{"formula": "Mg₁₄AgSn", "sg": "P4/mmm", "xc": "r2SCAN", "Im ε_inter at ħω = 3 eV": 3.8, "Im ε_inter at ħω = 5 eV": 0.92}